Calculated properties

W2Mo2Co (Cm), (010) surface, 4.7 Å film / HSE06 hybrid DFT (remark: doubtful: it includes the strain energy of another functional's geometry) / surface energy: 3.4 J/m2